{"formula": "Sc3ZrSn", "sg": "No. 11", "xc": "r²SCAN", "elastic stiffness constant C44 [GPa]": 47.6, "elastic stiffness constant C55 [GPa]": 38.5, "elastic stiffness constant C66 [GPa]": 46.2, "elastic stiffness constant C15 [GPa]": -8.1, "elastic stiffness constant C25 [GPa]": 6.7, "elastic stiffness constant C35 [GPa]": 0.5}
{"formula": "CdZnTe2", "sg": "No. 160", "xc": "r²SCAN+rVV10", "elastic stiffness constant C11 [GPa]": 72.5, "elastic stiffness constant C12 [GPa]": 32.7, "elastic stiffness constant C13 [GPa]": 30.5, "elastic stiffness constant C33 [GPa]": 83.8, "elastic stiffness constant C44 [GPa]": 15.6, "elastic stiffness constant C14 [GPa]": -6.3}